According to ωB97M-V/SMD//B3LYP-D4, the cleavage of the Ge–H bond in the Ge(SiH3)2F–H cluster model of SiGe by OH⁻ in aqueous solution (1 M etchant, 3 more waters treated explicitly, associative channel) (remark: this method missed its lab check; ωB97M-V's barriers for Ge and SiGe are far above those from measured etch rates) has an overall free-energy barrier ΔG‡ (25 °C, largest climb from the reactants or any earlier minimum) of 103.7 kJ/mol, a lg(k/s⁻¹) per bond from Eyring theory at 25 °C and c(etchant) = 1 mol/L of -5.4 and a log10 of the dilute-limit bimolecular TST rate constant per bond in M⁻¹ s⁻¹ at 25 °C of -3.5. According to ωB97M-V/C-PCM//B3LYP-D4, aqueous-phase scission of the silicon–oxygen bond in SiF3-OSi(OH)3 (a molecular model for SiO2) by the OH⁻ ion (1 M etchant, 3 more waters treated explicitly, associative channel) (remark: this method missed its lab check) has an overall free-energy barrier ΔG‡ (25 °C, largest climb from the reactants or any earlier minimum) of 77.0 kJ/mol and a lg(k/s⁻¹) per bond from Eyring theory at 25 °C and c(etchant) = 1 mol/L of -0.7.